Calculated properties

Task: estimate the r2SCAN+rVV10 result for a surface O atom (bonded to H and Al, and to Al of the adsorbate; level with the adsorbate-free surface's top heavy atom; one of 3 alike) beside intact adsorbed AlCl3 on AlN(0001), with OH on three in four of the top Al atoms and H2O on the rest (coverage 1.00 per nm²) (remark: the slab has an unscreened polarization field; the surface is metastable, as it has a lower form; a bond of the surface opens).
Answer: d(O–H) 0.97 Å, d(O–Al) 1.77 Å and substrate–adsorbate bond distance d(O–Al) 1.96 Å

Q: What does HSE06 give for interstitial Ir in monoclinic HfO2 (P21/c) (charge +2, spin 1/2, about Ci symmetry, nucleus: Hf with 7 O at 2.04 to 2.26 Å, 3.78 Å from the atom with the most spin, mean of 2 alike) (remark: hardly checked against measurements for such a metal; the isotropic part lacks core polarization)?
A: The ¹⁷⁷Hf HFC principal value Aii (lowest in magnitude) is -1.63 MHz, the ¹⁷⁷Hf A-tensor eigenvalue of intermediate magnitude is -1.77 MHz and the largest-magnitude principal value of the ¹⁷⁷Hf hyperfine tensor is -1.94 MHz.

Task: estimate the r2SCAN+rVV10 result for the band of the O-H stretch of hydrogen-bonded OH bonded to Si (one mode per cell) at the reacting site after the step O-HfCl3* + H2O2 → O-HfCl2(OOH)* + HCl (earlier: HfCl4 binds at O-H and loses Cl as HCl) on α-cristobalite SiO₂(101) with a single-silanol density of 4.9 nm⁻² (1.6 nm² surface cell) (remark: the product may have lower forms).
Answer: d_avg of the bonds involved in the stretching mode 0.974 Å, Cartesian IFC between the bonded atoms in the bond direction 43.4 eV/Å² and H···O hydrogen bond distance 1.85 Å

Task: estimate the PBEsol ΔSCF on r2SCAN+rVV10 geometries result for a Ta atom (bonded to 5 F, and to O of the surface) of intact adsorbed TaF5 on Ir(111)-(2×2) with 0.25 ML of O in fcc sites (adsorbate coverage of 0.98 per nm²) (remark: its lab check passed, but had no case like this; its calibration, in a metal, may not carry over; a bond of the surface opens; less sure for a transition metal in a compound).
Answer: Ta 4f7/2 binding energy (referenced to the Fermi level, calibrated to one measured line) 25.15 eV

Task: estimate the G0W0@r2SCAN + r2SCAN relaxation energies result for silver at an interstitial site in cubic ordered ZnSe₀.₂₅S₀.₇₅ (P-43m) (alloy with ordered site occupancies) (remark: a lower state may be missing; less sure for a partly filled d or f shell; the host's gap may be too narrow; not converged with the cell's size; not checked against measurements).
Answer: (-/+) defect level above the top of the valence band 3.15 eV

Task: estimate the rev-vdW-DF2 result for a single Ir-for-Al substitution in the surface plane of RuAl(110) with mixed Al/Ru termination.
Answer: perpendicular height of iridium measured from the outermost atoms of the clean surface 0.01 Å, displacement Δr of Ir from its nominal lattice site 0.01 Å, Ir–Ru nearest-neighbour distance 2.58 Å, Ir–Al nearest-neighbour distance 2.94 Å, Bader effective charge of Ir -0.53 e and maximal displacement magnitude among host atoms 0.11 Å

Task: estimate the r2SCAN result for an O atom (bonded to 3 Ga; 3.12 Å from the defect) at an O vacancy (charge 0; the missing O was bonded to 3 Ga; nearest metals Ga at 1.5 Å, Ga at 1.6 Å, Ga at 2.1 Å, Ga at 3.2 Å and Ga at 3.4 Å) in non-crystalline Ga₂O₃ (remark: not checked against measurements; a learned potential made the glass; with the core hole its sign may differ).
Answer: initial-state ΔBE(O 1s) vs. the O mean in the defect-free film -0.61 eV and O 1s BE shift (initial state only, same atom, defective minus pristine) 0.01 eV

Task: estimate the harmonic transition-state theory on rev-vdW-DF2 result for SiHC(CH₃)(NCH₃)₂(ads) → SiC(CH₃)(NCH₃)₂(ads) + H(ads) on the Co(0001) surface (remark: this method missed its lab check on barriers).
Answer: log10 of the forward rate constant in s⁻¹ at 200 °C 12.8, log10 of the forward rate constant in s⁻¹ at 300 °C 12.9, log10 of the forward rate constant in s⁻¹ at 400 °C 12.9 and log10 of the reverse rate coefficient in s⁻¹ per surface site at 300 °C, for unit coverages of the reacting species 5.2

Task: estimate the HSE06 on r2SCAN geometries result for an In atom (bonded to 5 O and 1 H; to 6 O without the defect; 1.95 Å from the defect) at an O vacancy holding two H (charge 0; as two H on metals; the missing O was bonded to 1 In and 2 Ga; nearest metals Ga at 2.1 Å, In at 2.1 Å, Ga at 2.4 Å, Ga at 3.2 Å and In at 3.7 Å) in amorphous In-Ga-Zn oxide (In:Ga:Zn = 3:2:1) (remark: such values missed their lab check, which had only other elements; a learned potential made the glass).
Answer: indium-115 quadrupolar coupling C_Q 156 MHz

Task: estimate the HSE06 result for Au on Si's site next to interstitial Na in diamond cubic Si (Fd-3m) (net spin 0 μB at charge 0 and 1 μB at charge -1, in a metastable form at charge 0) (remark: the spin is unsure).
Answer: configuration coordinate displacement ΔQ for the 0/-1 transition 3.17 amu^½ Å and largest atomic displacement between the 0 and -1 charge states 0.21 Å

Task: estimate the ωB97M-V with measured sublimation enthalpies and rev-vdW-DF2's formation energy of the solid result for the reaction Ti(CH3)2Cp2(g) + 4 SiH2I2(g) → TiSi(s) + SiI4(g) + 6 C2H4(g) + 2 SiI2(g) (remark: this method missed its lab check).
Answer: change in enthalpy on reaction, ΔH, at 298 K 3.38 eV

Q: What does r2SCAN give for a carbon antisite on the silicon site adjacent to substitutional gallium on the silicon site in 4H-silicon carbide (4H polytype, charge 0, Cs symmetry, local vibrational mode: the 2nd highest of 3, in a phonon gap)?
A: The mode KE fraction on C at 1.68 Å from the defect C (maximum over 2 such atoms) is 0.30, the fraction of the mode's kinetic energy on a C atom 1.68 Å from the defect C (smaller fraction of 2 such atoms) is 0.29 and the mode kinetic energy fraction on the defect C is 0.14.

Q: What does HSE06 give for substitutional zinc on the aluminum site adjacent to substitutional zirconium on the aluminum site in α-aluminum oxide (R-3c) (charge +1, spin 1/2, about C1 symmetry, nucleus: O with 3 Al at 1.86 to 1.94 Å and 1 Zn at 2.20 Å, 2.7 Å from the atom with the most spin)?
A: The p contribution to the site's PAW-sphere spin magnetisation is 0.023 electrons.

Task: estimate the PBEsol result for the band of the C-C stretch of CH bonded to two C and Ru (mixed with the skeletal bend at Ru bonded to two C and 9 Ru; the 2nd highest in wavenumber of 3 such; one mode per cell) at the reacting site before the step C5H5* → C5H4* + H* (earlier: Cp is adsorbed alone) on bare Ru(0001) (1.0 nm² cell) (remark: such values missed their lab check in r2SCAN+rVV10).
Answer: ν̃_harm 983 cm^-1

Task: estimate the r2SCAN result for an arsenic antisite on the gallium site adjacent to substitutional tin on the gallium site in gallium arsenide (in the q = +1 charge state).
Answer: 2-atom average of the As net atomic charge (Bader) at 3.9 Å from the defect center -0.67 e, 2-atom average of the Ga net atomic charge (Bader) at 4.5 Å from the defect center 0.67 e, QTAIM charge of a single As atom 5.0 Å away from the defect centre -0.66 e, QTAIM charge of a single Ga atom 5.0 Å away from the defect centre 0.67 e and 3-atom average of the As net atomic charge (Bader) at 5.5 Å from the defect center -0.66 e

Q: What does harmonic transition-state theory on rev-vdW-DF2 give for the reaction Rh(MeCp)(chd)* → Rh(cyclo[CH2CHCHCHCHCH])(MeCp)* + H* on Rh(211) precovered with 1.7 (MeCp) per nm² (1.78 nm² cell, chd: 1,3-cyclohexadiene) (remark: this method missed its lab check on clean surfaces' barriers; the layer has a lower arrangement that the search missed; the barrier may be too high, as the path starts above the reactants' lowest state; the saddle has no imaginary mode on a rigid slab; DFT didn't follow the whole path; may be too fast, as any rise to the separated fragments isn't counted)?
A: The log10 of the probability of reaction per impinging gas molecule at 300 °C, provided the layer does not block it is 0.0.

Task: estimate the ωB97X-D3(BJ) result for the gas-phase protolysis Mo(CH2CHCH2)Cp(CO)2 + (CH3)3CNH2 → Mo((CH3)3CNH)Cp(CO)2 + CH3CHCH2.
Answer: entropy of reaction at 298 K and 1 bar 15.8 J/(mol K) and ZPE contribution to the enthalpy of reaction -5.6 kJ/mol

Q: What does r2SCAN give for NbN (Fm-3m) (in shear on (111) along [-1-12], other stresses relaxed) (remark: in r2SCAN the structure is unstable, or nearly so, even before it's strained)?
A: The shortest interatomic distance d(Nb–N) at the highest stress for pairs that were neighbours before straining is 2.16 Å and the max. Nb-N interatomic distance at max. stress (zero-strain neighbor list) is 2.50 Å.

Task: estimate the LAK on r2SCAN geometries result for an O atom (bonded to 2 In, 1 Ga and 1 Zn; 3.93 Å from the defect) at an O vacancy holding one H (charge -1; as H on metal; the missing O was bonded to 1 In and 2 Zn; nearest metals Zn at 1.6 Å, Zn at 1.8 Å, In at 1.8 Å, Zn at 2.8 Å and In at 2.9 Å) in amorphous indium gallium zinc oxide with an atomic ratio of In:Ga:Zn = 1:1:4 (remark: such values missed their lab check; a learned potential made the glass; metals trap two of the electrons, and in HSE06 such forms are almost never as stable as charge +1).
Answer: ¹⁷O quadrupole coupling constant (C_Q) -2.32 MHz

Q: What does r2SCAN with HSE06 band edges give for substitutional platinum on the aluminum site in cubic ordered Ga₀.₇₅Al₀.₂₅P (P-43m) (alloy with ordered site occupancies) (remark: spin-orbit coupling matters here, and is left out; less sure for a partly filled d or f shell; a lower state may be missing)?
A: The (2-/-) defect level above the top of the valence band is 1.66 eV and the (2-/-) defect level below the bottom of the conduction band is 0.63 eV.

Task: estimate the r2SCAN result for a Zn atom (bonded to 4 O; 2.96 Å from the defect) at interstitial H (charge +1; as a hydroxyl; nearest metals Zn at 2.4 Å, In at 2.6 Å, In at 2.7 Å, Zn at 2.9 Å and Zn at 3.0 Å) in amorphous indium gallium zinc oxide with an atomic ratio of In:Ga:Zn = 1:1:2 (remark: such values missed their lab check; a learned potential made the glass).
Answer: ⁶⁷Zn quadrupole coupling constant (C_Q) 40.4 MHz and asymmetry ηQ of the quadrupole coupling tensor 0.28

Q: What does r2SCAN give for a Zn atom (bonded to 4 O; 3.86 Å from the defect) at an O vacancy (charge 0; the missing O was bonded to 1 In and 3 Zn; nearest metals Zn at 1.7 Å, Zn at 1.9 Å, Zn at 2.0 Å, In at 2.6 Å and Zn at 3.1 Å) in amorphous In-Zn-O with In:Zn = 1:5 (remark: not checked against measurements; a learned potential made the glass; it may ionize in a larger cell; with the core hole its sign may differ)?
A: The initial-state ΔBE(Zn 1s) vs. the Zn mean in the defect-free film is -0.21 eV and the Zn 1s BE shift (initial state only, same atom, defective minus pristine) is 0.04 eV.

Q: What does rev-vdW-DF2//r2SCAN+rVV10 give for the etch step (*Ge)SiH2Cl + HF(g) → *GeH + SiH2ClF(g) (HF breaking the last Si-Ge back bond) on Ge(111) with a single hydrogen atom chemisorbed on each first-layer germanium atom (cell area 1.25 nm²) (remark: r2SCAN+rVV10 missed its lab check on barriers)?
A: The forward barrier from the adsorbed state is 1.44 eV, the transition-state energy minus the sum of the isolated reactant energies is 1.21 eV and the ΔE‡_rev (adsorbed products → TS) is 2.23 eV.

Q: What does PBEsol give for the band of the symmetric N-H stretch of NH2 bonded to Hf (the lower in wavenumber of 2 such; one mode per cell) at the reacting site after the step N-H* + N-Hf(NH2)3* → (N)2Hf(NH2)2* + NH3 (earlier: HfCl4 binds at N-H and loses Cl as HCl, then NH3 replaces the grafted group's Cl with NH2, releasing HCl (three times)) on β-Si3N4(0001) with 6.0 NH2 and 6.0 NH per nm² (1.5 nm² cell) (remark: the product may have lower forms)?
A: The d_avg of the bonds involved in the stretching mode is 1.025 Å.